Computed values

According to r2SCAN on r2SCAN+rVV10 geometries, an O atom (in a molecule with no bond to the surface; bonded to H and C; donating an H bond to O) of intact adsorbed acetic acid on (101) surface of α-cristobalite SiO2 with a single-silanol density of 4.9 nm⁻² (surface coverage 0.61 nm⁻²) has a ground-state QTAIM charge of O of -1.25 e, a Bader charge of O with the core hole (hole charge included) of -0.73 e and a number of electrons gained by the adsorbate on core-hole formation from Bader analysis, which overestimates the charge transfer of 0.10.